Simulation summary

Within r²SCAN, the (101̄0) facet of hafnium silicide (Hf₅Si₃) (P6₃/mcm) is found to have a surface energy of 2.3 J/m2.
Within r²SCAN, NiAs-type MgSe (101̄2) is found to have a surface energy of 0.6 J/m2.
Within r2SCAN+rVV10, Cs₄CdSb₄As₁₀ (111̄) (C2) (remark: perhaps lowered by a distortion) is found to have a surface energy of 0.1 J/m2.
Within r²SCAN, K₃Sr₂Ca₂Bi₃F₂₀ (151) (Cmm2) is found to have a surface energy of 0.3 J/m2.
Within r²SCAN, ordered Sr₀.₅Ca₀.₅SO₄ (010) (P1̄) is found to have a surface energy of 0.3 J/m2.
Within GGA-PBEsol, the (012) surface of B5CN4 (Pmma) is found to have a surface energy of 3.2 J/m2.
Na₂BeSiSe₄ (101) (Pc) was studied in r²SCAN, where its surface energy equals 0.3 J/m2.
Within r²SCAN, the (100) facet of calcium palladium tin oxide (Ca₂₄PdSn₃O₃₂) (Pm3̄m) is found to have a surface energy of 0.8 J/m2.
Within r2SCAN+rVV10, the (201̄) facet of zinc gallium chloride (ZnGa₂Cl₄) (P2₁/c) (remark: perhaps lowered by a distortion) is found to have a surface energy of 0.2 J/m2.
The (213̄1) facet of RbCuAu₄ intermetallic (P6̄m2) was studied in r²SCAN, where its surface energy equals 0.7 J/m2.
Zr₆CN (112̄4) (P3̄1c) was studied in r²SCAN, where its surface energy equals 2.0 J/m2.
The (211) facet of thallium iridium oxide (Tl₂Ir₂O₇) (Fd3̄m) was studied in r²SCAN, where its surface energy equals 1.3 J/m2.
Er₃As₅O₁₂ (010) (P1) was studied in r²SCAN (remark: may be polar), where its surface energy equals 0.8 J/m2.
Ho₂ScHfRe₆Ir₂ (101̄1) (P3m1) was studied in r²SCAN, where its surface energy equals 2.6 J/m2.
Within r²SCAN, Cu₁₂Sb₃AsS₁₆ (201) (Amm2) is found to have a surface energy of 0.3 J/m2.
Within r²SCAN, half-Heusler HfIrAs (111) is found to have a surface energy of 1.8 J/m2.